Computed values

| compound | symmetry | method | E_form [eV per atom] |
|---|---|---|---|
| Bi2ZnF12 | R-3 | r2SCAN+rVV10 | -2.14 |